Calculated properties

an O vacancy with added 2 H near the interface of SiO2 on Si(001) (model 2), 0.2 Å into the amorphous SiO2 from interface 1 | r²SCAN (remark: one site in one model; not checked against measurements) | binding energy of 2 H relative to free atoms (positive = bound), in charge state +2 before and after: 6.03 eV | binding energy of 2 H relative to free atoms (positive = bound), in charge state +1 before and after: 6.05 eV | binding energy of 2 H relative to free atoms (positive = bound), in charge state 0 before and after: 5.71 eV | binding energy relative to 2 free H atoms (positive if bound), Fermi level at the VBM of Si: 5.71 eV | dissociation energy into 2 free H atoms, Fermi level at midgap of Si: 5.71 eV | binding energy w.r.t. 2 gas-phase H atoms (positive when bound), Fermi level at the conduction band edge of Si: 5.71 eV
non-crystalline In-Ga oxide of metal composition In:Ga = 1:5, O atom (bonded to 1 In and 2 Ga; 2.98 Å from the defect) at interstitial H (charge -1; as a hydroxyl; nearest metals Ga at 2.2 Å, Ga at 2.3 Å, In at 2.7 Å, Ga at 3.3 Å and Ga at 3.6 Å) | LAK on r2SCAN geometries (remark: such values missed their lab check; a learned potential made the glass; the structure isn't a minimum in HSE06; it may ionize in a larger cell; metals trap two of the electrons, and in HSE06 such forms are almost never as stable as charge +1) | ¹⁷O NMR quadrupolar coupling parameter C_Q: 4.77 MHz
HfSiO4 (I41/amd), point defect Fe_Si, Δμi = 0 for all elements, relative to the elemental phases | HSE06 (remark: a hybrid suits this metal reservoir poorly; not checked against measurements) | formation energy at the VBM for charge state -2: 13.43 eV
wurtzite GaN, nearest-neighbor Si_Ga–Vac_Ga pair, charge 0, C1 symmetry, local vibrational mode: the highest of 7, mainly a stretch of N-Si | r²SCAN (remark: the ground state's spin is unsure) | vibrational frequency in the harmonic approximation: 926 cm⁻¹ | wavenumber ν̃ in the harmonic approximation (Si-30 replacing Si-28 on the defect's Si site): 919 cm⁻¹ | harmonic wavenumber after ¹⁴N → ¹⁵N isotope substitution at an N site 1.70 Å from the defect Si atom: 904 cm⁻¹
amorphous In-Ga-Zn oxide (In:Ga:Zn = 1:3:6), O atom (bonded to 1 Ga and 2 Zn; 3.94 Å from the defect) at an O vacancy holding one H (charge +1; as H on metal; the missing O was bonded to 1 Ga and 2 Zn; nearest metals Zn at 1.8 Å, Ga at 1.8 Å, Ga at 2.8 Å, Zn at 2.9 Å and Zn at 3.4 Å) | r²SCAN (remark: not checked against measurements; a learned potential made the glass; without the cell's charged background, about 0.2 eV higher per unit of positive charge; with the core hole its sign may differ) | initial-state chemical shift of the O 1s binding energy from its mean in the defect-free film: -0.07 eV | initial-state O 1s core-level binding energy shift relative to the same atom in the defect-free structure: -0.05 eV
bare alpha-Al2O3(0001), ligand transfer O* + COF2 → O-COF* + F*, which hands F to a top Al atom (originally bonded to 3 O), surface area of 1.37 nm² per cell | ωB97M-V//r2SCAN+rVV10 (remark: not checked against measurements; a barrierless path may exist; a higher saddle may lie on the way; the saddle covers only a later part of the step) | intrinsic activation energy (relative to the adsorbed reactant): 0.33 eV | energy of the TS referenced to the separated reactants: -0.96 eV
otherwise H-covered InN(0001), reaction SiH3* + H* → SiH4(g) (recombinative desorption) at two neighbouring top atoms (In-SiH3 and In-H), H on three top atoms in four, 1.30 nm² cell | RPBE//r2SCAN+rVV10 (remark: not checked against measurements; its electronic state is in doubt) | reaction energy to the adsorbed products, before desorption: 0.63 eV | desorption energy E_des (gaseous product): -0.13 eV
otherwise bare Si(001)-2×1 with one C atom in the nearest like top site that isn't bonded to the site, reaction SiH3* → SiH2* + H* (decomposition of an adsorbed fragment; the group's H moves to a surface Si atom that is three or more bonds from its site) at the two atoms of one dimer (Si-SiH3 and Si-H), A = 2.36 nm² per surface cell | r2SCAN+rVV10 (remark: not checked against measurements; a bare dimer is flat rather than buckled in some state) | reaction energy (negative = exothermic): 0.50 eV | reaction energy into the product at the optimal site identified: -0.84 eV